Calculated properties

When AlH2(CH2CHCH2)* → AlH2* + CH2CHCH2* on Al/Ni-terminated NiAl(110) is calculated with r2SCAN+rVV10//rev-vdW-DF2 (remark: the same calculation in rev-vdW-DF2 missed its lab check), the activation barrier relative to the adsorbed reactant is 0.49 eV and the TS energy vs. gas-phase reactant is -1.95 eV.
We ran optB88-vdW//rev-vdW-DF2 on SiH2N(CH3)2(ads) → SiHN(CH3)2(ads) + H(ads) on Si-terminated IrSi(011) (axes b < a < c) (remark: the same calculation in rev-vdW-DF2 missed its lab check) and found that its activation barrier relative to the adsorbed reactant is 0.46 eV.
We ran optB88-vdW//rev-vdW-DF2 on surface decomposition of MoO2I2* to MoOI2* + O* on the Si termination of Mo3Si(110) (remark: the same calculation in rev-vdW-DF2 missed its lab check; it probably has a faster way to split) and found that its activation barrier relative to the adsorbed reactant is 0.72 eV and its TS energy vs. gas-phase reactant is -3.14 eV.
We ran r2SCAN+rVV10//rev-vdW-DF2 on cyclo[C(CH)CHCHCHCH]* → cyclo[C(C)CHCHCHCH]* + H* on Rh(111) (remark: the same calculation in rev-vdW-DF2 missed its lab check; the slab's lower magnetic state isn't used) and found that its activation barrier relative to the adsorbed reactant is 0.51 eV.
When Cl atom transfer from adsorbed Si2Cl6 to the Si-terminated C54-TiSi2(111) surface, leaving SiCl2SiCl3* is calculated with r2SCAN+rVV10//rev-vdW-DF2 (remark: the same calculation in rev-vdW-DF2 missed its lab check), the activation barrier relative to the adsorbed reactant is 0.56 eV and the TS energy vs. gas-phase reactant is 0.06 eV.
When *CH3CCHC(CH3)O → *CH3CCHCCH3 + *O on the Al/Sc-terminated Al3Sc(111) facet is calculated with optB88-vdW//rev-vdW-DF2 (remark: the same calculation in rev-vdW-DF2 missed its lab check), the activation barrier relative to the adsorbed reactant is 0.55 eV.
We ran optB88-vdW//rev-vdW-DF2 on dissociation of adsorbed AlH(CH3)I into AlH(CH3)* and I* on Al-terminated θ-CuAl2(001) (remark: the same calculation in rev-vdW-DF2 missed its lab check; an earlier saddle may be higher) and found that its activation barrier relative to the adsorbed reactant is 0.07 eV and its TS energy vs. gas-phase reactant is -1.84 eV.
We ran rev-vdW-DF2 on the reaction RuCl(CO)3* → Ru(CO)3* + Cl* on Ru(0001) (remark: this method missed its lab check) and found that its activation barrier relative to the adsorbed reactant is 0.02 eV.
When *AlFI2 → *AlI2 + *F on the Al/Ir-terminated IrAl(110) facet is calculated with optB88-vdW//rev-vdW-DF2 (remark: the same calculation in rev-vdW-DF2 missed its lab check; further bonds break past the saddle), the activation barrier relative to the adsorbed reactant is 1.41 eV and the TS energy vs. gas-phase reactant is -1.68 eV.
We ran optB88-vdW//rev-vdW-DF2 on the process Mo(NH)Cl(a) → Mo(HCl)N(a) on a β-Mo2N(001) slab terminated by Mo/N (remark: the same calculation in rev-vdW-DF2 missed its lab check; a lower path, on which other bonds change too, may exist; a much lower path may exist) and found that its activation barrier relative to the adsorbed reactant is 3.13 eV.
When CH3C(CH2)(CH3)NH2* dissociation to CH3C(CH)(CH3)NH2* + H* at the (110) surface of molybdenum is calculated with rev-vdW-DF2 (remark: this method missed its lab check), the activation barrier relative to the adsorbed reactant is 0.45 eV.
We ran r2SCAN+rVV10//rev-vdW-DF2 on the reaction Al(N(CH3)2)3F* → Al(N(CH3)2)3* + F* on Al/Rh-terminated RhAl(110) (remark: the same calculation in rev-vdW-DF2 missed its lab check) and found that its activation barrier relative to the adsorbed reactant is 1.08 eV.
When the reaction IrCp(CO)2* → Ir(cyclo[CCHCHCHCH])(CO)2* + H* on Ir(211) is calculated with rev-vdW-DF2 (remark: this method missed its lab check; a pose with a barely broken bond is lower; it probably has a faster way to split), the activation barrier relative to the adsorbed reactant is 0.72 eV.
When *SiHCl → *SiH + *Cl on the Ni/Si-terminated NiSi(111) facet is calculated with r2SCAN+rVV10//rev-vdW-DF2 (remark: the same calculation in rev-vdW-DF2 missed its lab check), the activation barrier relative to the adsorbed reactant is 0.24 eV.
We ran r2SCAN+rVV10//rev-vdW-DF2 on CH3N(CH)NH* dissociation to CH3N(CH)N* + H* at the (111) surface of platinum (remark: the same calculation in rev-vdW-DF2 missed its lab check) and found that its activation barrier relative to the adsorbed reactant is 0.97 eV.
We ran rev-vdW-DF2 on (CH3)2NNH2* dissociation to CH3N(CH2)NH2* + H* at the (110) surface of tungsten (remark: this method missed its lab check) and found that its activation barrier relative to the adsorbed reactant is 0.47 eV and its TS energy vs. gas-phase reactant is -1.41 eV.